Within HSE12s+SOC, the (010) surface of Ba6PtS5 [C2/m] (20.1 Å film) is found to have a calculated band gap E<sub>g</sub> of 2.56 eV.

Within GGA-PBEsol, the (001) face of orthorhombic AlLaPt [Pnma, no. 62] (7.8 Å thin film) is found to have a calculated band gap E<sub>g</sub> of 0.00 eV.